According to PBEsol, intermetallic IrPdZnSn (I-4m2) has a lowest zone-center optical phonon frequency (negative if imaginary) of 58.81 cm⁻¹.

According to PET-MAD-S 1.6 (machine-learned potential), intermetallic TaRhAl$_{2}$ (P4/mmm) has a lowest zone-center optical phonon frequency (negative if imaginary) of 124.2 cm⁻¹.

At the PBEsol level, CoCu2Al (C2/m) shows a lowest zone-center optical phonon frequency (negative if imaginary) of 55.46 cm⁻¹.

At the PET-OMat-S (machine-learned potential) level, intermetallic NiAgCu$_{2}$In$_{2}$ (P3m1) shows a lowest zone-center optical phonon frequency (negative if imaginary) of 60.84 cm⁻¹.

According to PBEsol, intermetallic Ni$_{2}$Sn$_{3}$ (P6$_{3}$/mmc) has a lowest zone-center optical phonon frequency (negative if imaginary) of 65.34 cm⁻¹.

According to PBEsol, intermetallic LaSc$_{2}$Ni (P4/mmm) has a lowest zone-center optical phonon frequency (negative if imaginary) of 81.22 cm⁻¹.

At the MACE-MPA-0 (machine-learned potential) level, intermetallic TaNbCrRu (P4mm) shows a lowest zone-center optical phonon frequency (negative if imaginary) of 111.7 cm⁻¹.

At the PBEsol level, ordered Cd$_{0.6}$Hg$_{0.2}$Zn$_{0.2}$S (R3m) shows a lowest zone-center optical phonon frequency (negative if imaginary) of 22.88 cm⁻¹.

At the PET-MAD-S 1.6 (machine-learned potential) level, Mg3Au2Zn4 (C2/m) shows a lowest zone-center optical phonon frequency (negative if imaginary) of 62.20 cm⁻¹.

At the EAM (force field) level, intermetallic TiTaFeCo (F-43m) shows a lowest zone-center optical phonon frequency (negative if imaginary) of 178.6 cm⁻¹.

According to PBEsol, CaLaNi$_{4}$Ge$_{2}$ (calcium lanthanum nickel germanide) (P-6m2) has a lowest zone-center optical phonon frequency (negative if imaginary) of 51.98 cm⁻¹.

At the PBEsol level, intermetallic Mg$_{3}$Rh$_{2}$Zn$_{4}$ (C2/m) shows a lowest zone-center optical phonon frequency (negative if imaginary) of 89.68 cm⁻¹.

At the PET-OMat-S (machine-learned potential) level, Zr$_{3}$Cr$_{2}$N$_{5}$ (zirconium chromium nitride) (C2/m) shows a lowest zone-center optical phonon frequency (negative if imaginary) of 65.50 cm⁻¹.

According to PBEsol, MgCu2SiS4 (I-42m) has a lowest zone-center optical phonon frequency (negative if imaginary) of 82.99 cm⁻¹.

At the PBEsol level, Pd6AuSb2 (C2/m) shows a lowest zone-center optical phonon frequency (negative if imaginary) of 25.44 cm⁻¹.

According to PBEsol, ordered Cd$_{0.25}$Zn$_{0.75}$O (I-42m) has a lowest zone-center optical phonon frequency (negative if imaginary) of 101.3 cm⁻¹.